When Zr2MnPd9 in P4/mmm is calculated with r²SCAN, the Zr 4d PDOS per atom integrated over occupied states is 2.8, the DOS-weighted average of E − E_F over occupied Zr 4d states is -3.12 eV, the Mn 3d PDOS per atom integrated over occupied states is 5.4, the DOS-weighted average of E − E_F over occupied Mn 3d states is -2.98 eV, the Pd 4d PDOS per atom integrated over occupied states is 9.3 and the DOS-weighted average of E − E_F over occupied Pd 4d states is -2.93 eV. We ran r²SCAN on Ca2RhAg3 in R-3m and found that its Rh 4d PDOS per atom integrated over occupied states is 8.9, its DOS-weighted average of E − E_F over occupied Rh 4d states is -1.56 eV, its Ag 4d PDOS per atom integrated over occupied states is 9.9 and its DOS-weighted average of E − E_F over occupied Ag 4d states is -5.08 eV. We ran r²SCAN on NdTaO4 in C2/c and found that its Nd 5d PDOS per atom integrated over occupied states is 1.1, its Nd 5d-band center vs. VBM (occupied states) is -2.74 eV, its Ta 5d PDOS per atom integrated over occupied states is 2.4, its Ta 5d-band center vs. VBM (occupied states) is -3.29 eV, its O 2p PDOS per atom integrated over occupied states is 4.9 and its O 2p-band center vs. VBM (occupied states) is -2.02 eV. When Sc4Cu3Al in P4/mmm is calculated with r²SCAN, the Sc 3d PDOS per atom integrated over occupied states is 1.9, the DOS-weighted average of E − E_F over occupied Sc 3d states is -1.86 eV, the Cu 3d PDOS per atom integrated over occupied states is 9.7, the DOS-weighted average of E − E_F over occupied Cu 3d states is -3.29 eV, the Al 3p PDOS per atom integrated over occupied states is 2.9 and the DOS-weighted average of E − E_F over occupied Al 3p states is -2.15 eV. We ran r2SCAN+rVV10 on LiTlBaCl4 in P21/m and found that its Tl 6s PDOS per atom integrated over occupied states is 2.0, its Tl 6s-band center vs. VBM (occupied states) is -2.64 eV, its Tl 6p PDOS per atom integrated over occupied states is 0.7, its Ba 5p PDOS per atom integrated over occupied states is 6.0, its Ba 5p-band center vs. VBM (occupied states) is -10.79 eV and its Cl 3p PDOS per atom integrated over occupied states is 5.7. We ran r²SCAN on RbTcO3 in P-1 and found that its Rb 4p PDOS per atom integrated over occupied states is 6.0, its Rb 4p-band center vs. VBM (occupied states) is -10.61 eV, its Tc 4d PDOS per atom integrated over occupied states is 4.7, its Tc 4d-band center vs. VBM (occupied states) is -5.08 eV, its O 2p PDOS per atom integrated over occupied states is 4.8 and its O 2p-band center vs. VBM (occupied states) is -4.30 eV. When C6H24Cl6N3Sb in P-1 is calculated with r2SCAN+rVV10, the N 2p PDOS per atom integrated over occupied states is 3.9, the N 2p-band center vs. VBM (occupied states) is -7.61 eV, the H 1s PDOS per atom integrated over occupied states is 0.6, the H 1s-band center vs. VBM (occupied states) is -5.68 eV, the Sb 5s PDOS per atom integrated over occupied states is 1.9 and the Sb 5s-band center vs. VBM (occupied states) is -6.96 eV. When Sc5CSe4 in I4/mmm is calculated with r²SCAN, the Sc 3d PDOS per atom integrated over occupied states is 1.9, the DOS-weighted average of E − E_F over occupied Sc 3d states is -3.14 eV, the C 2p PDOS per atom integrated over occupied states is 3.5, the DOS-weighted average of E − E_F over occupied C 2p states is -2.30 eV, the Se 4p PDOS per atom integrated over occupied states is 4.7 and the DOS-weighted average of E − E_F over occupied Se 4p states is -4.92 eV. We ran r²SCAN on GdPuMn2As2O2 in P4mm and found that its As 4p PDOS per atom integrated over occupied states is 4.1, its DOS-weighted average of E − E_F over occupied As 4p states is -3.31 eV, its O 2p PDOS per atom integrated over occupied states is 4.8 and its DOS-weighted average of E − E_F over occupied O 2p states is -4.64 eV. We ran r²SCAN on TlMoO2(PO4) in Fddd and found that its Tl 6s PDOS per atom integrated over occupied states is 1.9, its Tl 6s-band center vs. VBM (occupied states) is -1.93 eV, its Tl 6p PDOS per atom integrated over occupied states is 0.4, its Tl 6p-band center vs. VBM (occupied states) is -2.76 eV, its Mo 4d PDOS per atom integrated over occupied states is 3.4 and its Mo 4d-band center vs. VBM (occupied states) is -4.08 eV. When Sc3VC4 in Immm is calculated with r²SCAN, the Sc 3d PDOS per atom integrated over occupied states is 1.8, the DOS-weighted average of E − E_F over occupied Sc 3d states is -2.73 eV, the V 3d PDOS per atom integrated over occupied states is 3.8, the DOS-weighted average of E − E_F over occupied V 3d states is -1.96 eV, the C 2p PDOS per atom integrated over occupied states is 3.4 and the DOS-weighted average of E − E_F over occupied C 2p states is -4.24 eV. When Mo3Mn8Ru in P3m1 is calculated with r²SCAN, the Mo 4d PDOS per atom integrated over occupied states is 5.4, the DOS-weighted average of E − E_F over occupied Mo 4d states is -2.34 eV, the Mn 3d PDOS per atom integrated over occupied states is 5.7, the DOS-weighted average of E − E_F over occupied Mn 3d states is -2.80 eV, the Ru 4d PDOS per atom integrated over occupied states is 7.4 and the DOS-weighted average of E − E_F over occupied Ru 4d states is -2.59 eV.